{"formula": "amorphous gallium zinc oxide with an atomic Ga:Zn ratio of 1:5", "case": "O atom (bonded to 4 Zn; 3.10 Å from the defect) at interstitial H (charge -1; as a hydroxyl; nearest metals Zn at 2.2 Å, Zn at 2.3 Å, Zn at 2.3 Å, Zn at 2.4 Å and Zn at 2.5 Å)", "xc": "LAK on r²SCAN geometries", "remark": "such values missed their lab check; a learned potential made the glass; it may ionize in a larger cell; metals trap two of the electrons, and in HSE06 such forms are almost never as stable as charge +1", "C_Q(¹⁷O) [MHz]": -1.38}
{"formula": "[Sn(C6H5O2)(H2O)2]⁺ in aqueous solution", "case": "seesaw, singlet, ligand bound by 1 phenolic O and 1 phenolic OH, protonated at coordinated phenolic O; ligand, in any protonation state: catecholate", "xc": "ωB97M-V/SMD//B3LYP-D4 with 12 explicit outer waters", "total outer-water charge (IAO) [e]": 0.30}
{"formula": "6-layer stack of BN in Ab Ca Ab Bc Ab Bc stacking", "case": "site order: bottom to top, uppercase = anion", "xc": "HSE06 on r²SCAN+rVV10 geometries", "remark": "not checked against measurements", "avg. ESP at layer 2 atoms minus avg. ESP at layer 1 atoms (bottom-up numbering) [mV]": -87.2, "avg. ESP at layer 3 atoms minus avg. ESP at layer 2 atoms (bottom-up numbering) [mV]": 116.1, "avg. ESP at layer 4 atoms minus avg. ESP at layer 3 atoms (bottom-up numbering) [mV]": 115.1, "avg. ESP at layer 5 atoms minus avg. ESP at layer 4 atoms (bottom-up numbering) [mV]": -112.8, "avg. ESP at layer 6 atoms minus avg. ESP at layer 5 atoms (bottom-up numbering) [mV]": 87.9}
{"formula": "N absorbed interstitially just under the (10-10) surface of Ru", "case": "N adlayer at 4.3 at./nm² (3 at./cell), most weakly held atom buried at its energetically preferred site 2.15–4.3 Å down, rest of the layer still on the surface", "xc": "rev-vdW-DF2", "remark": "this method missed its lab check on pure metals", "energy relative to adsorbed N [eV]": 2.37}
{"formula": "ScAl", "sg": "Pm-3m", "case": "Co migration by the vacancy mechanism, on Sc's site, paired with a vacancy of Sc", "xc": "PBEsol on r²SCAN geometries", "remark": "the same calculation in r2SCAN missed its lab check; the whole cell distorts, so it may depend on the cell's size; may not be converged with the cell's size", "activation energy of diffusion at a fixed vacancy concentration [eV]": 1.36}
{"formula": "bare amorphous InGaZnO4", "case": "etch step *GaF + HF(g) → *GaF-F + H (on 1 O), where F is shared with In (HF splitting its H-F bond; once the site has reacted with 1 HF), at a site with one Ga that starts bonded to O at 1.87, O at 1.89, O at 1.90, O at 1.94 and F at 2.20 Å, 1.16 nm² cell", "xc": "r²SCAN+rVV10", "remark": "one patch of a glass that a learned potential made; the product is barely a minimum; the reference surface relaxed to a lower form", "length of the newly formed Ga–F bond in the product [Å]": 2.11}
{"formula": "gaseous Ga2(C2H6NO)2(Et)4 in the saturated vapor over solid Ga2(C2H6NO)2(Et)4 (C2H6NO has SMILES NCC[O-])", "case": "molecular solid, space group: P21/c, formula units per primitive cell: 2, packing: hypothetical, from the Al analog", "xc": "PBE0-D4//rev-vdW-DF2", "remark": "the same calculation in rev-vdW-DF2 missed its lab check on differences between like compounds; melting and decomposition are ignored; this method overstates metal-organics' vapor pressures, on average over tenfold; the molecule's bonding changes as it leaves the crystal", "mole fraction in the saturated vapor at a total pressure of 1 Torr": 0.94}
{"formula": "heteroepitaxial Si0.5Ge0.5 on Si(001) constrained to the substrate's in-plane lattice constant", "case": "Si vacancy (charge -2; 3.5 Å into the Si0.5Ge0.5 from the interface; nearest its centre are Si at 1.3 Å, Si at 2.1 Å and Ge at 2.1 Å) in a stack", "xc": "PBEsol on HSE06 geometries", "remark": "atoms' shifts narrowly missed their lab check; one small model of the interface", "change in Ge 2p binding energy on introducing the defect (initial-state model, single atom, lower in value of 2 kinds of site 3.6 Å from the defect centre) [eV]": -0.63, "defect-induced Ge 2p XPS binding energy shift in the initial-state approximation for the one atom of the higher-valued of 2 types located 3.6 Å from the center of the defect [eV]": -0.31, "initial-state Si 2p binding energy shift due to the defect, for a single atom 3.7 Å from the defect centre [eV]": -0.26, "change in Si 2p binding energy on introducing the defect (initial-state model, single atom, lower in value of 2 kinds of site 3.8 Å from the defect centre) [eV]": -0.46, "defect-induced Si 2p XPS binding energy shift in the initial-state approximation for the one atom of the higher-valued of 2 types located 3.8 Å from the center of the defect [eV]": -0.36, "initial-state Ge 2p binding energy shift due to the defect, for a single atom 3.8 Å from the defect centre [eV]": -0.52}
{"formula": "B4 ZnO", "case": "pair made of a copper substitutional on zinc and a sulfur substitutional on oxygen, charge +2, spin 1/2, about C1 symmetry, nucleus: O with 4 Zn at 1.94 to 1.98 Å, 4.84 Å from the atom with the most spin", "xc": "r²SCAN on HSE06 geometries", "remark": "in a test radical the isotropic part was over 25% off the all-electron value", "¹⁷O isotropic hyperfine coupling constant [MHz]": -5.14, "A_dip(¹⁷O) (A∥ = A_iso + 2A_dip) [MHz]": -2.96}
{"formula": "Mn on the Ni site at the (111) twin boundary in MnP-type NiSi", "case": "solute coverage of one atom per 1.14 nm²", "xc": "DFT (PBEsol)", "remark": "not checked against measurements; the cut leaves faces that lie above the crystal's plain ones", "solute-induced change in the work of separation per solute atom in the Rice-Wang model, lowest-energy site on either fracture surface (negative = embrittling) [eV]": 0.55}
{"formula": "Re", "sg": "P6_3/mmc", "case": "O at a vacancy trap site, O coordinated by 3 Re, vacancy formation energy included, O referenced to gas-phase O2", "xc": "r²SCAN+rVV10 on rescaled r²SCAN geometries", "remark": "not checked against measurements", "solution energy without ZPE correction [eV]": 1.14, "ΔE_sol (with r2SCAN ZPE correction) [eV]": 1.18}
{"formula": "cubic Sc2O3", "sg": "Ia-3", "case": "F on O's site next to N on O's site, in its lowest form at each charge", "xc": "HSE06 hybrid DFT", "remark": "the supercell may bias an open shell's anisotropy; not checked against measurements", "ΔE_form at ε_vol = -1.5% (hydrostatic), q = +1, EF at VBM [meV]": 63, "ΔE_form at ε_vol = +1.5% (hydrostatic), q = +1, EF at VBM [meV]": -63, "strain-induced change in formation energy of the defect in charge state +1 with the Fermi level at the valence band maximum, most favourable orientation, (001) biaxial strain of -2% [meV]": 85, "strain-induced change in formation energy of the defect in charge state +1 with the Fermi level at the valence band maximum, most favourable orientation, (001) biaxial strain of +2% [meV]": -51, "ΔE_form (-1% strain, uniaxial stress ∥ [110], q = +1, EF at VBM, most stable orientation) [meV]": 14, "ΔE_form (+1% strain, uniaxial stress ∥ [110], q = +1, EF at VBM, most stable orientation) [meV]": -20}
{"formula": "the reaction SiH3OC(CH3)(CHC(CH3)(O))* → SiH2OC(CH3)(CHC(CH3)(O))* + H* on Rh(100)", "xc": "harmonic transition-state theory on optB88-vdW//rev-vdW-DF2", "remark": "the same calculation in rev-vdW-DF2 missed its lab check on barriers; it probably has a faster way to split; no saddle, as the path falls straight to the products; a reactant or product has no intact minimum; further bonds break past the saddle", "lg(k_rev/s⁻¹) at 300 °C, site-normalised, unit coverages": -7.2}
{"formula": "α-cristobalite SiO2(101) with 4.9 single Si-OH groups per nm²", "case": "reaction O-AlMe(OiPr)* + OH → O-Al(OH)(OiPr)* + Me (ligand's substitution by a radical; following O-H* + AlMe2(OiPr) → O-AlMe(OiPr)* + CH4; the grafted Al is bonded to one O and one OH of the surface), lateral cell area of 1.63 nm²", "xc": "rev-vdW-DF2//r²SCAN+rVV10", "remark": "not checked against measurements; a barrierless path may exist; the saddle may be that of another motion", "ETS relative to separated reactants [eV]": -1.50, "reverse activation barrier measured from the adsorbed final state [eV]": 0.85}
{"formula": "amorphous In-Zn oxide (In:Zn = 5:1)", "case": "O atom (bonded to 3 In at 2.03 to 2.16 Å), defect-free, quenched sample 5", "xc": "HSE06 on r²SCAN geometries", "remark": "such values missed their lab check; a learned potential made the glass", "C_Q(¹⁷O) [MHz]": 4.67}
{"formula": "the aqueous cleavage of the Si-O bond of Si(OH)3-OTi(OH)3 (a cluster model of a silicate of Ti) by acid hydrolysis with H3O⁺", "case": "3 further explicit waters, etchant at 1 mol/L, associative path", "xc": "PBE0-D3(BJ)/SMD//B3LYP-D4", "remark": "this method missed its lab check; the metal has fewer neighbors than in many solids, so may react far more easily than its film; the metal may hold too few waters; forms with a further bridge, which can be much lower, were left out", "largest free energy barrier at 25 °C measured from the reactants or any preceding minimum [kJ mol⁻¹]": 59.7, "log10 of the per-bond transition state theory rate in s⁻¹ at 25 °C in 1 M etchant": 2.3}
{"formula": "reaction Si(OH)3(OCH3) + H3PO4 → CH3OH + Si(OH)3(OP(O)(OH)2) in water", "case": "1 M undissociated species in pure water, implicit solvent only", "xc": "DLPNO-CCSD(T)/CBS//B3LYP-D4 plus ωB97M-V/SMD solvation", "remark": "checked against only a few measurements", "reaction free energy at 25 °C [kJ mol⁻¹]": -2.7}
{"formula": "reaction Ru(chd)(CO)3* → Ru(cyclo[CH2CHCHCHCHCH])(CO)3* + H* on Al-terminated RuAl(100) precovered with 4.3 C2H5 per nm²", "case": "1.61 nm² cell, chd: 1,3-cyclohexadiene", "xc": "harmonic transition-state theory on RPBE//rev-vdW-DF2", "remark": "the barrier may be too high, as the path starts above the reactants' lowest state; no saddle was found on the path; may be too fast, as any rise to the separated fragments isn't counted", "log10 of the probability of reaction per impinging gas molecule at 300 °C, provided the layer does not block it": -43.4}
{"formula": "bare InP(110)", "case": "surface In atom (bonded to 3 P, and to C of the adsorbate; level with the adsorbate-free surface's top heavy atom) beside the adsorbed product of the step ZnEt2 → ZnEt* + Et*, coverage 0.68 per nm²", "xc": "r²SCAN+rVV10", "remark": "the product may have lower forms", "shortest In-P bond distance [Å]": 2.55, "longest In–P bond length [Å]": 2.70, "substrate–adsorbate bond distance d(In–C) [Å]": 2.19}
{"formula": "additional O adatom on Mo(321) already carrying 10.8 O atoms/nm²", "case": "lateral cell area: 1.67 nm²", "xc": "rev-vdW-DF2", "remark": "this method missed its lab check on clean surfaces", "formation energy with H2O(g) and H2(g) as reference states [eV]": -1.19}
{"formula": "clean Ni(111)", "case": "ordered monolayer of the thiol C12H26S (R-SH → RS* + ½ H2, R = dodecyl)", "xc": "rev-vdW-DF2", "remark": "this kind of calculation missed its lab check; at one density or more, not fully relaxed", "packing density with the lowest energy per molecule among 3.85, 4.81 and 5.5 [molecules/nm²]": 5.50}
{"formula": "In diffusion along the Σ11 (113)[1-10] symmetric tilt grain boundary in fcc Cu", "xc": "RPBE", "remark": "the same calculation in r2SCAN missed its lab check", "activation energy for migration of the In–vacancy pair on Cu sites along [1-10] [eV]": 0.75, "activation energy for migration of the In–vacancy pair on Cu sites along [33-2] [eV]": 1.07}
{"formula": "Ga3AlP4", "sg": "P-43m", "case": "interstitial W, an ordered alloy", "xc": "HSE06 hybrid DFT", "remark": "a lower state may be missing; spin-orbit coupling matters here, and is left out; less sure for a partly filled d or f shell; a charge may not be stable; this method missed its lab check", "(3+/2+) triple donor level above the valence band [eV]": 0.06, "(3+/2+) triple donor level below the conduction band [eV]": 2.23}
{"formula": "interstitial H in amorphous In-Al-Zn oxide (In:Al:Zn = 3:1:2)", "case": "charge -1, with H bonded to Zn at 1.68 Å, Zn at 1.76 Å, and 2.52 Å from the nearest O", "xc": "r2SCAN meta-GGA", "remark": "a learned potential made the glass; this method's wavenumbers just missed their lab check", "harmonic ν_max of H [cm⁻¹]": 1416, "Bader charge of H [e]": -0.44}